- tetragonal PtAu [P4/nmm, No. 129]: optB88-vdW formation energy per atom 0.03 eV/atom
- MgZn3Se2STe [Cm]: r²SCAN formation energy per atom -0.92 eV/atom
- tetragonal LaAgIn3 [I4mm, No. 107]: r²SCAN formation energy per atom -0.47 eV/atom
- monoclinic RuGe2 [C2/m, No. 12]: HSE06 formation energy per atom -0.37 eV/atom
- Ba2MgF6 [I4/mmm]: PBEsol+D3(BJ) formation energy per atom -3.80 eV/atom
- tetragonal Ti4GaGe [P4/mmm, No. 123]: SCAN+rVV10 (remark: doubtful: it includes the strain energy of another functional's geometry) formation energy per atom -0.50 eV/atom
- monoclinic BaPb2SnTe4 [P2/m, No. 10]: HSE06 formation energy per atom -0.78 eV/atom
- orthorhombic La2Si3 [Imm2, No. 44]: r²SCAN formation energy per atom -0.71 eV/atom